Simulation summary

HfIr3 (Pm-3m)
functional: GGA-PBEsol
remark: without LO-TO splitting
ω_max(Γ): 179 cm⁻¹

YIn2AlN4 (Cmmm)
functional: GGA-PBEsol
remark: without LO-TO splitting
ω_max(Γ): 595 cm⁻¹

Ba2MgF6 (I4/mmm), under biaxial strain of +0.75% in the (001) plane
functional: GGA-PBEsol
remark: without LO-TO splitting
ω_max(Γ): 543 cm⁻¹

Cd3SnTe4 (I-42m)
functional: r2SCAN meta-GGA
remark: without LO-TO splitting
ω_max(Γ): 141 cm⁻¹

RuSn2 (I4/mcm), +1.6% biaxial strain in the (100) plane
functional: GGA-PBEsol
remark: without LO-TO splitting
ω_max(Γ): 223 cm⁻¹

LuScTe2BrCl (Pmm2), -3% biaxial strain in the (001) plane
functional: HSE06+D3
remark: without LO-TO splitting
ω_max(Γ): 293 cm⁻¹

AlBP2 (R3m), +2% axial strain in the [0001] direction
functional: r2SCAN meta-GGA
remark: without LO-TO splitting
ω_max(Γ): 688 cm⁻¹

TiTaMoRh (F-43m)
functional: GGA-PBEsol
remark: without LO-TO splitting
ω_max(Γ): 246 cm⁻¹